DFT results

r²SCAN+rVV10 run on Na7Mg8CdOF23(101) surface in Pm (remark: may be polar) finished: surface energy = 0.86 J m-2
r²SCAN+rVV10 run on TlAgZnSiS4(100) surface in I-4 finished: surface energy = 0.38 J m-2
DFT-r2SCAN run on CaLa2Cu6(11-21) surface in P6/mmm finished: surface energy = 0.93 J m-2
r²SCAN+rVV10 run on HgCdF4(201) surface in P4/mmm finished: surface energy = 0.66 J m-2
DFT-r2SCAN run on Ba4Cu3Te3(01-13) surface in P-3m1 finished: surface energy = 0.41 J m-2
vdW-DF-cx run on SiTe2(10-11) surface in P-3m1 finished: surface energy = 0.40 J m-2
r²SCAN+rVV10 run on Sr3In2Ge3O12(110) surface in Ia-3d finished: surface energy = 1.53 J m-2
r²SCAN+rVV10 run on GdAgHg7Cd3Te4Se8(100) surface in P1 finished: surface energy = 0.27 J m-2
DFT-r2SCAN run on Ir4SiTe7(10-11) surface in R3 finished: surface energy = 0.60 J m-2
DFT-r2SCAN run on Mg16TcSb7N24(10-1) surface in Pm finished: surface energy = 1.33 J m-2
DFT-r2SCAN run on LiAgZn4Al2O8(001) surface in P21 finished: surface energy = 1.02 J m-2
DFT-r2SCAN run on Zr3Pd4P3(302) surface in Pnma finished: surface energy = 1.77 J m-2
r²SCAN+rVV10 run on BaThO3(10-14) surface in R3c finished: surface energy = 1.12 J m-2
DFT-r2SCAN run on HfCo5(311) surface in F-43m finished: surface energy = 2.41 J m-2
DFT-r2SCAN run on TbLu3Fe4Si8(20-1) surface in Pm, spin polarization neglected finished: surface energy = 1.81 J m-2
DFT-r2SCAN run on Mg2TiGeO6 in R3, (10-17) surface finished: surface energy = 1.27 J m-2
DFT-r2SCAN run on CuZn2ScO4 in P-3m1, (01-11) surface (remark: may be polar) finished: surface energy = 1.41 J m-2
DFT-r2SCAN run on CaBeAlPN4 in P31, (01-11) surface (remark: may be polar) finished: surface energy = 2.05 J m-2
DFT-r2SCAN run on C14 HfAl2 in P63/mmc, (11-22) surface finished: surface energy = 1.83 J m-2
DFT-r2SCAN run on Ta2O5(100) surface in Pnma finished: surface energy = 0.75 J m-2
r²SCAN+rVV10 run on MgSnBi2(116) surface in I-42d finished: surface energy = 0.50 J m-2
DFT-r2SCAN run on ScGa2O2(0001) surface in R-3m finished: surface energy = 0.20 J m-2
r²SCAN+rVV10 run on Cu3TiTe4(211) surface in P-43m finished: surface energy = 0.66 J m-2
vdW-DF-cx run on ScTe3 in P21/m, (102) surface (remark: perhaps lowered by a distortion) finished: surface energy = 0.35 J m-2